DFT results

| Compound | Space group | System | Theory | Remark | Result |
|---|---|---|---|---|---|
| La3Ni4Br | R-3m | - | DFT (r2SCAN) | the magnetic order is undecided | largest atomic magnetic moment 0.35 Bohr magnetons; μ_0M 0.00 T; absolute spin polarisation at the Fermi level 0.00 %; energy of the lowest non-ferromagnetic order relative to the ferromagnetic state -2 meV per magnetic atom |
| Fe3Ge4RuZr4 | P-42m | (001) facet | DFT (r2SCAN) | - | surface energy γ 1.70 J/m² |
| Ba3SrZrW3O6N6 | Cc | - | hybrid DFT (HSE06) | - | theoretical band gap E_g 1.85 eV |
| Be4MgSe4Te | Cc | - | hybrid DFT (HSE06) | - | theoretical band gap E_g 3.94 eV |